Computed values

monoclinic HfO2 (space group P21/c), Si on Hf's site next to W on Hf's site, in its lowest form at each charge | DFT-HSE06 (remark: the supercell may bias an open shell's anisotropy; not checked against measurements) | rate of change of formation energy with (001) in-plane biaxial tensile strain at charge 0 100 meV/% | strain derivative of the defect formation energy under uniaxial tension along [100], charge state 0 -10 meV/%